Calculations on an O atom (bonded to 1 H at 0.97 Å, 1 Si at 1.76 Å and 1 Hf at 2.22 Å; bonded to the added H; 0.8 Å into the amorphous HfO2 from the interface) at an O vacancy with added H (charge +3; 0.5 Å into the amorphous HfO2 from the interface) in a stack of HfO2 on Si(001) with r2SCAN ΔSCF on HSE06 geometries (remark: atoms' shifts narrowly missed their lab check; one small model of the interface; includes a wider rearrangement of the stack; atoms move off their sites; the passivant doesn't stay bonded at the defect) yield an O 1s chemical shift from the average binding energy in the bulk-like region of the amorphous HfO2 in the absence of the defect of 3.22 eV.
Calculations on an O atom (neighbours Zn at 1.89 Å (which has 4 O), Zn at 1.95 Å (5 O), Zn at 2.05 Å (3 O), In at 2.11 Å (4 O); 2.52 Å from the defect) at an O vacancy holding one H (charge +1; as H on metal; the missing O was bonded to 2 In and 2 Zn; nearest metals Zn at 1.9 Å, In at 2.0 Å, Zn at 2.3 Å, In at 2.4 Å and Ga at 3.4 Å) in a-InGaZnO4 obtained at a quenching rate of 3 K ps⁻¹ with r2SCAN ΔSCF (remark: not checked against measurements; a learned potential made the glass; without the cell's charged background, about 0.2 eV higher per unit of positive charge) yield a ΔBE(O 1s) relative to the O mean in the defect-free film of 0.16 eV.
With LAK ΔSCF on r2SCAN geometries, we obtain for an O atom (of a hydroxyl; neighbours Zn at 1.93 Å (which has 4 O), Zn at 2.00 Å (5 O); H at 0.962 Å; 0.96 Å from the defect) at interstitial H (charge -1; as a hydroxyl; nearest metals Zn at 2.4 Å, Zn at 2.5 Å, In at 2.9 Å, Zn at 3.0 Å and In at 3.1 Å) in amorphous In-Zn oxide (In:Zn = 1:2) (remark: a learned potential made the glass; it may ionize in a larger cell; metals trap two of the electrons, and in HSE06 such forms are almost never as stable as charge +1; includes a lasting rearrangement of the glass; without the cell's charged background, about 0.2 eV higher per unit of positive charge) a ΔBE(O 1s) relative to the O mean in the defect-free film of 1.55 eV.
With PBEsol ΔSCF on r2SCAN+rVV10 geometries, we obtain for a surface O atom (bonded to H and 2 La, and to Al of the adsorbate; 0.2 Å above the adsorbate-free surface's top heavy atom) beside the adsorbed product of the step O-AlMeCl* + H2O → O-AlCl(OH)* + CH4 (earlier: AlMe2Cl monomer binds at O-H and loses Me as CH4) on hydroxyl-covered hexagonal La2O3(0001) bearing 10.0 OH groups per square nanometer (coverage 0.83 per nm²) (remark: its lab check passed, but had no case like this; one of several forms of this termination; the surface is metastable, as it has a lower form; the substrate's O line converged slowly; the product may have lower forms; a little less sure, as it converged slowly) a binding energy offset of the oxygen 1s photoemission peak from the substrate's own peak of 3.35 eV.
Calculations on F on O's site next to a vacancy of O in ZrSiO4 in I41/amd (charge -1, atom: O with 1 Si at 1.60 Å and 2 Zr at 2.04 to 2.70 Å, 4.2 Å from the defect) with PBEsol ΔSCF on r2SCAN geometries (remark: such values missed their lab check) yield an O 1s core-electron binding energy shift (ΔCEBE) relative to the pristine lattice of -0.86 eV.
With PBEsol ΔSCF on r2SCAN geometries, we obtain for an O atom (bonded to 1 Si at 1.61 Å and 1 Ti at 1.96 Å with an angle of 130°; 2.4 Å from the defect's centre; 2.0 Å into the amorphous SiO2 from the electrode's outer plane) at an O vacancy (2.0 Å into the amorphous SiO2 from the electrode's outer plane) in a stack of TiN(001)–amorphous SiO2–TiN(001) junction with O added at an areal density of 1.7 nm⁻² (remark: atoms' shifts narrowly missed their lab check; one small model of the interface) a ΔBE (O 1s, same atom, with defect minus without) of -0.14 eV, an O 1s core-level shift in the initial-state approximation, with respect to the same atom in the absence of the defect of 0.12 eV and a final-state (screening) contribution to the O 1s binding energy shift relative to the same atom in the defect-free structure of -0.26 eV.
Calculations on a lanthanum–titanium defect pair (La_Zr–Ti_Hf) in ordered Hf0.5Zr0.5O2 in Pc (polar orthorhombic phase, Hf and Zr in alternate (001) planes, charge -1, atom: O with 2 Hf at 2.10 to 2.23 Å, 1 Zr at 2.17 Å and 1 La at 2.44 Å, 2.4 Å from the defect) with PBEsol ΔSCF on r2SCAN geometries (remark: such values missed their lab check) yield an O 1s BE shift referenced to the same crystallographic site in the pristine host of -0.44 eV and an O 1s XPS chemical shift vs. the mean of all oxygen sites in the defect-free crystal of -0.22 eV.
With HSE06 ΔSCF, we obtain for an O atom (bonded to 4 Hf at 2.18 to 2.23 Å; 3.1 Å from the defect's centre; 2.6 Å into the monoclinic HfO2 from the interface) at an O vacancy (charge 0; 0.8 Å into the monoclinic HfO2 from the interface) in a stack of interface model of monoclinic HfO2(001) on a-SiO2 (remark: atoms' shifts narrowly missed their lab check; one small model of the interface) a ΔBE (O 1s, same atom, with defect minus without) of 0.01 eV.